Calculated properties

Crystal & Symmetry & System & Method & Remark & Result & experiment \\
\hline
La₄Pt₃Ag & Pmm2, #25 & Au_Ag center, 1/4 substitution & r2SCAN+rVV10 & - & density of states within about 0.4 eV of the Fermi level 0.762 states/eV per atom & - \\
Ta₅Rh & P4/mmm, #123 & (110) surface plane, t_film = 6.9 Å & r2SCAN & - & mean distance to the nearest neighbour 2.733 Å; distance between the film's outermost nuclei 4.574 Å; shortest distance between two atoms 2.596 Å & - \\
polar orthorhombic zirconium oxide & - & Fe_Zr center, 1/8 substitution & HSE06 & - & calculated widest gap near the Fermi level 1.977 eV; calculated gap between filled and empty levels 1.977 eV; net spin moment of the cell 4 μB; largest spin moment on one atom 3.394 μB & undoped ZrO2 (phase not stated): band gap = 5.8 eV (indirect) \\
ScHfCuGa & F4̄3m, #216 & neutral Ga_Sc center, 32-site supercell & r2SCAN & - & density of states within about 0.4 eV of the Fermi level 0.551 states/eV per atom; spin polarisation near the Fermi level 3.23 %; net spin moment of the cell 5.835 μB; largest spin moment on one atom 0.509 μB & - \\
AuAg₄Zn₄ & I4/mmm, #139 & (110) surface plane, t_film = 18.6 Å & SCAN+rVV10 & - & density of states within about 0.2 eV of the Fermi level 0.288 states/eV per atom & - \\
melilite-type Sr₂MnGe₂O₇ & - & neutral Ge_Sr center, 48-site supercell & PBEsol+DMFT & - & largest lasting moment of a d shell in the paramagnet 4.833 μB; largest instantaneous moment of a d shell 4.850 μB & - \\
ordered Ba₀.₂₅Sr₀.₇₅Se₀.₂₅Te₀.₇₅ & Amm2, #38 & - & HSE06 & - & volume 37 Å³ per atom & - \\
Pb₃ZrTi₂O₉ & Pm, #6 & - & r2SCAN & - & lattice constant a 5.838 Å; lattice constant b 3.981 Å; lattice constant c 8.983 Å; β of the conventional cell 104.9 ° & - \\
2H-TaSe2 & P63/mmc & Gd substituting for Ta, 1 in 8 & rVV10 & - & density of states within about 0.4 eV of the Fermi level 0.557 states/eV per atom; spin polarisation near the Fermi level 2.44 %; net spin moment of the cell 6.591 μB; largest spin moment on one atom 6.944 μB & - \\
AgGaBr₂I₂ & P1, #1 & neutral Ga_Br center (site 1 of 2), 30-atom supercell, referenced to the pure elements & PET-OMat-S+D3(BJ) (machine-learned potential) & - & defect formation energy 2.6 eV & - \\
Zr₃Ti₃Ge₂P & P6̄2m, #189 & neutral V_Ge center, 27-atom supercell, referenced to the pure elements & HSE06 & doubtful: it includes the strain energy of another functional's geometry & defect formation energy 4.7 eV & - \\
Mn₂Pd₃ & I4/mmm, #139 & - & TM & not the ground state & net moment 1.8 μB per atom & - \\
B-niobia & C2/c, #15 & substitutional vanadium on the Nb site, x_V = 5% & r2SCAN & - & calculated widest gap near the Fermi level 2.565 eV; calculated gap between filled and empty levels 2.565 eV & undoped Nb2O5 (orthorhombic, Pbam): band gap = 3.5 eV \\
TlOCl & - & S substituting for Cl in a sheet, 1 in 8 & HSE06 & - & calculated widest gap near the Fermi level 1.771 eV; calculated gap between filled and empty levels 1.771 eV; net spin moment of the cell 1 μB; largest spin moment on one atom 0.784 μB & - \\
Ga₂AlB₂P₅ & Cm, #8 & (010) surface plane, t_film = 7.1 Å & MS1 & - & calculated band gap 1.3 eV & - \\
Mg₅Bi & P6̄2m, #189 & (101̄0) surface plane, t_film = 4.8 Å & PBEsol & - & surface energy 0.8 J/m² & - \\
Cs₂SiH₆ & Fm3̄m, #225 & neutral Hᵢ center, 36-site supercell & PBEsol & - & calculated widest gap near the Fermi level 1.808 eV; calculated gap between filled and empty levels 0.000 eV & - \\
ZrFe₂Zn₂₀ & Fd3̄m, #227 & - & PBEsol & - & bulk modulus 117 GPa & - \\
AlO & I4/mmm & - & SG4 & - & volume 13 Å³ per atom & - \\
Ti₄TaV₃C₄ & R3m, #160 & - & HSE06 & - & density of states within about 0.4 eV of the Fermi level 0.516 states/eV per atom & - \\
CaRuCoSi₂ & I4̄m2, #119 & (100) surface plane, t_film = 12.0 Å & r2SCAN & - & surface energy 2.0 J/m² & - \\
Li2MgGeTe4 & I-4 & neutral Cu interstitial, 32-atom cell, from the pure elements & r2SCAN & - & defect formation energy 1.1 eV & - \\
In₄Ga₂P₃Sb₃ & P1, #1 & neutral V_Ga center (next to 3 P and 1 Sb), 36-site supercell & LDA & - & density of states within about 0.4 eV of the Fermi level 0.163 states/eV per atom & - \\
Mg₂Rh₂Si & P4/mbm, #127 & (100) surface plane, t_film = 6.1 Å & LDA & - & density of states within about 0.2 eV of the Fermi level 0.649 states/eV per atom & - \\